Calculated properties

| formula | space group | case | method | remark | result |
|---|---|---|---|---|---|
| rock-salt InAs | Fm-3m | (110) surface, 16.0 Å film | HSE06 | - | N(E) within ~0.2 eV of E_F 0.454 states/eV per atom |
| BaPt2AsSb | P21/m | - | r2SCAN | doubtful | N(E) within ~0.2 eV of E_F 0.457 states/eV per atom |
| MgPdAuZn | F-43m | (110) surface, 11.1 Å film | rMS-RPBEl | doubtful | N(E) within ~0.2 eV of E_F 0.360 states/eV per atom |
| MnRuNiGa(110) | F4̄3m | t_film = 6.2 Å | r2SCAN | - | N(E) within ~0.2 eV of E_F 0.570 states/eV per atom; spin polarization near E_F 17.03 %; maximum atom-resolved spin moment 4.018 μ_B |
| IrGa₂O₆ | - | (010) thin film, around 10 Å in thickness, indices relative to the ordered structure's axes, outermost O exchanged for Se | PBEsol | - | N(E) within ~0.2 eV of E_F 0.533 states/eV per atom; spin polarization near E_F 0.62 %; maximum atom-resolved spin moment 0.075 μ_B |
| ScPt₅Zn₄(110) | P4/mmm | t_film = 4.1 Å | vdW-DF-C09 | - | N(E) within ~0.2 eV of E_F 0.426 states/eV per atom |
| TiNb₂Ru₃ | P3̄m1 | - | r2SCAN+SOC | - | N(E) within ~0.2 eV of E_F 1.246 states/eV per atom |
| Mg₈ScPt₆(0001) | R3̄ | t_film = 10.8 Å | r2SCAN+SOC | - | N(E) within ~0.2 eV of E_F 0.442 states/eV per atom |
| CsF₂(001) | I4/mmm | t_film = 7.1 Å | vdW-DF3-opt1 | - | N(E) within ~0.2 eV of E_F 1.872 states/eV per atom |
| TaIrSi(110) | Pnma | t_film = 8.1 Å | v2-sregTM | - | N(E) within ~0.2 eV of E_F 0.608 states/eV per atom |
| FePd₅ | - | (010) thin film, approximately 11 Å thick, with Cu on the outermost Pd sites | PBEsol | - | N(E) within ~0.2 eV of E_F 0.846 states/eV per atom; spin polarization near E_F -58.99 %; maximum atom-resolved spin moment 3.179 μ_B |
| LaYRuCu(110) | F4̄3m | t_film = 7.3 Å | WC | - | N(E) within ~0.2 eV of E_F 0.751 states/eV per atom |
| CaScPt₂Ga₂(112̄0) | P3̄m1 | t_film = 4.4 Å | HSE06 | - | N(E) within ~0.2 eV of E_F 0.581 states/eV per atom |
| Ta2Al | I4/mcm | (101) surface, 5.9 Å film | WC | - | N(E) within ~0.2 eV of E_F 0.886 states/eV per atom |
| BaAgSb | - | (100) film, about 7 Å thick (on the ordered crystal's own axes), with Li for the outermost Ag | PBEsol | - | N(E) within ~0.2 eV of E_F 0.503 states/eV per atom |
| Au₃In₂Bi(010) | Cmcm | t_film = 11.5 Å | GAM | - | N(E) within ~0.2 eV of E_F 0.390 states/eV per atom |
| V₃Rh₂Pt(110) | P4/mmm | t_film = 5.7 Å | HSEsol | - | N(E) within ~0.2 eV of E_F 0.746 states/eV per atom |
| Y₂Pt₆Al(001) | C2/m | t_film = 12.0 Å | optB88-vdW | - | N(E) within ~0.2 eV of E_F 0.458 states/eV per atom |
| MoRh₃Al₂(110) | P4/mmm | t_film = 6.1 Å | PBEsol | - | N(E) within ~0.2 eV of E_F 0.749 states/eV per atom |
| ScPtAgZn(110) | F4̄3m | t_film = 4.5 Å | PBEsol | - | N(E) within ~0.2 eV of E_F 0.653 states/eV per atom |
| L21 MnCu₂Al(110) | - | t_film = 8.3 Å | TM | - | N(E) within ~0.2 eV of E_F 0.479 states/eV per atom; maximum atom-resolved spin moment 3.867 μ_B |
| Pt₂Cu₃ | P4₂/m | - | optPBE-vdW | - | N(E) within ~0.2 eV of E_F 0.546 states/eV per atom |
| Ni₄Zn | - | (110) thin film, approx. thickness: 12 Å, orientation: {210} (parent cubic basis), substitution: Pt for outermost Ni | PBEsol | - | N(E) within ~0.2 eV of E_F 1.306 states/eV per atom; spin polarization near E_F -56.16 %; maximum atom-resolved spin moment 0.499 μ_B |
| PtZn3 | I4/mmm | (100) surface, 7.6 Å film | AM05 | - | N(E) within ~0.2 eV of E_F 0.329 states/eV per atom |
| U₂Ru₂Sn(100) | P4/mbm | t_film = 11.2 Å | PBEsol+SOC | - | N(E) within ~0.2 eV of E_F 2.245 states/eV per atom |
| MoFePtNi | - | (100) film, about 7 Å thick, with Cr for the outermost Fe | r2SCAN | doubtful | N(E) within ~0.2 eV of E_F 0.869 states/eV per atom; spin polarization near E_F -2.93 %; maximum atom-resolved spin moment 3.603 μ_B |
| MgSc₄Al₅(101) | P4/mmm | t_film = 6.2 Å | SOGGA | - | N(E) within ~0.2 eV of E_F 0.945 states/eV per atom |
| Ra₂AuO₃ | Immm | - | HSE06 | - | N(E) within ~0.2 eV of E_F 0.060 states/eV per atom |
| MgGa₂(0001) | P6₃/mmc | t_film = 13.6 Å | mBEEF | doubtful | N(E) within ~0.2 eV of E_F 0.430 states/eV per atom |
| TiCo5 | Cmmm | - | r2SCAN | doubtful | N(E) within ~0.2 eV of E_F 0.652 states/eV per atom; spin polarization near E_F -52.86 %; maximum atom-resolved spin moment 1.780 μ_B |
| MoMnFeGa | F4̄3m | - | PBEsol | - | N(E) within ~0.2 eV of E_F 0.324 states/eV per atom; mean Fermi velocity ⟨v_F⟩ 2.615 10⁵ m/s; G_Hill 115.9 GPa; Young's modulus (Voigt–Reuss–Hill average) 302.2 GPa; C11 393.3 GPa; C12 189.1 GPa |
| In₃Ga₂Te₅(100) | I4/mmm | t_film = 8.6 Å | r2SCAN | doubtful | N(E) within ~0.2 eV of E_F 0.315 states/eV per atom |